[r²SCAN] scandium zirconium cobalt silicide ScZrCo2Si2 (space group P-62m, no. 189): enthalpy of formation = -0.74 eV atom⁻¹
[r2SCAN+rVV10] cesium gold fluoride Cs2AuF (space group Pnma, no. 62): enthalpy of formation = -1.56 eV atom⁻¹